We ran r²SCAN+rVV10, from the optical spectrum on Li6Cu2ZnGe3 (Imm2) and found that its plasma energy of the free electrons is 5.84 eV.

When ZnSb3O8 (Immm) is calculated with r²SCAN, from the optical spectrum, the plasma energy of the free electrons is 3.17 eV.